Calculated properties

UO2I [Cmcm] | r²SCAN+rVV10 | electrons per atom (filled shells, I 5p): 5.1 | band centre from the valence band top (filled shells, I 5p): -1.60 eV